Calculated properties

Within rev-vdW-DF2, the reaction Mo(N(CH3)2)2(NH)* → Mo(N(CH3)2)2* + NH* on Mo/N-terminated β-Mo2N(001) is found to have a dTS(Mo-N), breaking bond of 3.18 Å, an imaginary frequency of the transition state (magnitude, rigid slab) of 67 cm-1, a transition-state net Bader charge of the adsorbate of -1.10 e and a ΔE_ZPE‡ for the forward reaction of -0.04 eV.